[LDA] manganese hafnium fluoride (MnHfF₆) (Fm3̄m, No. 225): largest single-site spin moment (m_max) = 4.619 Bohr magnetons
[LDA] ZnFeAsCl (Cm, No. 8), +1.2% isotropic strain within the (001) plane: largest single-site spin moment (m_max) = 3.196 Bohr magnetons
[PBE+U] TiGdB₃C (Pbam, No. 55): largest single-site spin moment (m_max) = 6.870 Bohr magnetons
[LDA] MnCrP₂S₆ (C2, No. 5), +1% isotropic strain within the (001) plane: largest single-site spin moment (m_max) = 3.775 Bohr magnetons
[PBE+U] strontium manganese iridium oxide (SrMn₃Ir₄O₁₂) (Im3̄, No. 204): largest single-site spin moment (m_max) = 4.220 Bohr magnetons
[PBE+U] manganese vanadium oxide (MnV₂O₆) (C2/m, No. 12), under an applied pressure of 16 GPa: largest single-site spin moment (m_max) = 4.277 Bohr magnetons
[optB88-vdW] barium manganese oxide (BaMnO₃) (R3m, No. 160), +3% isotropic strain within the (0001) plane: largest single-site spin moment (m_max) = 2.498 Bohr magnetons; vs experiment: unstrained BaMnO3 (hexagonal, P63/mmc): ordered moment = 3 μB (for Mn, 1.8 K)
[r2SCAN] sodium iron aluminum fluoride (NaFeAlF₆) (Imma, No. 74): largest single-site spin moment (m_max) = 3.720 Bohr magnetons